First-principles data

| compound | symmetry | system | functional | remark | formation energy [eV per atom] | experimental value |
|---|---|---|---|---|---|---|
| orthorhombic GePbCSn | Pmm2 | - | DFT-PBE | - | 0.80 | - |
| orthorhombic CoNiB | Ima2 | - | BLYP | doubtful | -0.16 | - |
| tetragonal Sn₃Zn₂S₅ | I4/mmm | - | SevenNet-l3i5 (machine-learned potential) | - | -0.41 | - |
| monoclinic Si₄GeSn₃ | P2 | - | DFT-PBEsol | - | 0.13 | - |
| trigonal Co₂NiGe₂Si | P3m1 | - | DFT-PBEsol | - | -0.22 | - |
| tetragonal iron monoselenide | - | - | rVV10 | not the ground state; doubtful | -0.19 | formation enthalpy -75.3 kJ/mol (298 K) |
| orthorhombic In₂GaP₃ | Imm2 | - | DFT-PBEsol | - | -0.26 | - |
| rhombohedral InGa₂AlO₆ | R3 | R3 site ordering, fraction of unlike pairs = 46% | MACE-MPA-0 (machine-learned potential) | - | -2.15 | - |
| monoclinic LuLa₄Sc₃Si₄ | C2/m | - | DFT-PBEsol | - | -0.62 | - |
| orthorhombic La₄Mn₃RuSi₄ | Pmm2 | - | MACE-MPA-0 (machine-learned potential) | - | -0.59 | - |
| trigonal MgZnO₂ | P3m1 | P3m1 site ordering, fraction of unlike pairs = 33% | WC | doubtful: it includes the strain energy of another functional's geometry | -2.05 | - |
| hexagonal tungsten(VI) sulfide | P6/mmm | - | DFT-PBEsol | - | -0.08 | - |
| orthorhombic SrCaZr₂O₆ | Imm2 | - | LAK | doubtful: it includes the strain energy of another functional's geometry | -3.61 | - |
| rhombohedral In₂CO | R3m | - | SevenNet-l3i5 (machine-learned potential) | - | -0.18 | - |
| monoclinic Co₃Ni₅Si₃Ge | Pm | - | DFT (LDA) | - | -0.47 | - |
| BiSbTe4 | C2/m | - | DFT-r2SCAN | - | -0.06 | - |